DFT results

Formula & Symmetry & System & Theory & Relative change in volume ΔV/V$_{0}$ [%] \\
\hline
Ge$_{2}$SiC & P$\bar{4}$m2 & at 3 GPa & r²SCAN & -2.447 \\
HfNi$_{2}$Si$_{2}$ & I4/mmm & at 15 GPa & r²SCAN & -6.625 \\
Ag$_{2}$InGaTe$_{4}$ & I$\bar{4}$ & at 8 GPa & HSE06 & -12.67 \\
4H-SnS2 & P63mc & at 4.5 GPa & r2SCAN+D3(BJ) & -9.797 \\